DFT results

Within ωB97M-V/C-PCM//B3LYP-D4, the breaking of the Ge-Si bond in a cluster model of SiGe, Ge(OH)2F-SiH3, on reaction with OH⁻ in the aqueous phase (3 additional explicit water molecules, 1 M etchant, associative mechanism) (remark: this method missed its lab check; the change with temperature is unreliable; ωB97M-V's barriers for Ge and SiGe are far above those from measured etch rates) is found to have a log10 of the Eyring rate constant per bond (s⁻¹) at 80 °C and 1 M etchant of -3.2.
Within HSE, a Si-on-C antisite defect (SiC) in 4H-silicon carbide (space group P63mc) (4H polytype, carbon k site, +1 charge state, spin-1/2, approximate point group C1) is found to have a net spin magnetization summed over all C sites of 0.51 electrons and a net spin magnetization summed over all Si sites of 0.49 electrons.
Within r²SCAN+rVV10 on rescaled rev-vdW-DF2 geometries, Ni_Nb in NbSi2(10-12) (Si-terminated, site depth 1.2 Å) (remark: the same calculation in rev-vdW-DF2 missed its lab check on pure metals) is found to have a ΔE_subst with ferromagnetic Ni(s) as source and Nb(s) as sink of 1.12 eV and a segregation energy relative to the equivalent site 4.1 Å below the surface (negative if this site is favored) of -1.54 eV.
initially bare m-ZrO2(-111) after substitution of 3.0 O/nm² by 2 F per O removed (1.33 nm² slab cell) was studied in r²SCAN+rVV10 (remark: from a provisional projection), where its mean ICOHP of the intact Zr–O back bonds before modification, for surface Zr bonded to 1 F of the added atoms equals -3.88 eV and its avg. ICOHP (Zr–O back bonds, intact), after modification, surface Zr bound to 1 added F equals -4.00 eV.
Within rev-vdW-DF2, an ordered monolayer of the phosphonic acid C4H11O3P (R-PO(OH)2 → RPO3* + H2, R = butyl) on bare Cu(111) surface (surface density 5.21 molecules per nm², 2 in each cell) (remark: this kind of calculation missed its lab check; such changes were mostly too negative; includes a rearrangement of the surface; without spin, though the layer may be magnetic) is found to have an overlayer-induced change in work function ΔW of -0.54 eV.
perovskite SrTiO3 with 1 La for Sr and 1 Li for Sr in 8 formula units (lowest arrangement found, stress-free, space group Amm2, pseudocubic axes a ≤ b ≤ c) was studied in PBEsol on r²SCAN+rVV10 geometries (remark: not checked against measurements), where its mean Born dynamical charge of oxygen in the a direction equals -3.13 e, its mean Born effective charge Z*_bb of O equals -3.04 e and its ⟨Z*_cc⟩ of O equals -3.04 e.
Within rev-vdW-DF2//r²SCAN+rVV10, the reaction Al* + HCOOH(g) → Al(HCOO)* + H* (on O) at a top Al atom (originally bonded to 3 O) on bare alpha-Al2O3(0001) (1.37 nm² slab cell) (remark: not checked against measurements) is found to have a reaction energy of the ligand's uptake of -2.30 eV.
An O vacancy defect paired with F at the O position (VO–FO) in HfSiO4 (hafnium silicate) (space group I41/amd) (charge state +1, C1 symmetry) was studied in PBEsol at r²SCAN's lattice, where its length of the defect's F-Si bond equals 1.812 angstrom.